Crystal	Symmetry	Functional	Result
Ge5 La8 Se1	#82	r²SCAN	shear modulus 27.0 GPa; Young's modulus 69.4 GPa; Poisson ratio 0.29; density 6.31 g/cm³; hydrostatic bulk modulus 53.9 GPa; universal anisotropy index 0.11
Y2Te3	R-3	r²SCAN+rVV10	electrons per atom (filled shells, Y 4d) 1.8; electrons per atom (filled shells, Te 5s) 1.7; band centre from the valence band top (filled shells, Te 5s) -10.41 eV; electrons per atom (filled shells, Te 5p) 4.6; band centre from the valence band top (filled shells, Te 5p) -1.97 eV
F6 Mn1 Rb2 Sr1	#225	r²SCAN+U	site moments (Mn) 4.26 μB
Pt6 Sn1 Te2	#107	r²SCAN	interband ε2 (0.5 eV) 57; interband ε2 (0.75 eV) 36; interband ε2 (1 eV) 50; interband ε2 (1.25 eV) 37; interband ε2 (1.5 eV) 26; interband ε2 (2 eV) 32